With r²SCAN, we obtain for Ba4Pd8As4BiSb3 in Amm2 a mean bond length at the Bi site for 6-fold coordination of 2.885 Å.
With PBEsol, we obtain for GeBiTe3 in C2/m a mean bond length at the Bi site for 6-fold coordination of 3.125 Å.
With r²SCAN, we obtain for BiSc6Sb2Se3 in C2/m a mean bond length at the Bi site for 6-fold coordination of 2.947 Å and a mean bond length at the Sb site for 6-fold coordination of 2.898 Å.
With r2SCAN+D3(BJ), we obtain for BiSb3S2Se4 in Pm a mean bond length at the Bi site for 6-fold coordination of 2.885 Å and a mean bond length at the Sb site for 6-fold coordination of 2.866 Å.
Calculations on Bi4SnS7 in Cm with PBEsol yield a mean bond length at the Bi site for 6-fold coordination of 2.838 Å.
With r²SCAN, we obtain for Ge2BiSbSe5 in Cm a mean bond length at the Bi site for 6-fold coordination of 2.932 Å and a mean bond length at the Sb site for 6-fold coordination of 2.929 Å.
Calculations on BiSbGeO5 in Cm with r²SCAN yield a mean bond length at the Bi site for 6-fold coordination of 2.390 Å and a mean bond length at the Sb site for 6-fold coordination of 2.331 Å.
Calculations on Sc8BiSb3S4 in Fmm2 with r²SCAN yield a mean bond length at the Bi site for 6-fold coordination of 2.940 Å.
Calculations on Bi4Sb2Se9 in C2/m with HSE06+D3 yield a mean bond length at the Bi site for 6-fold coordination of 2.945 Å and a mean bond length at the Sb site for 6-fold coordination of 2.900 Å.
With PBEsol, we obtain for BiSb3W2O12 in Cm a mean bond length at the Bi site for 6-fold coordination of 2.391 Å and a mean bond length at the Sb site for 6-fold coordination of 2.376 Å.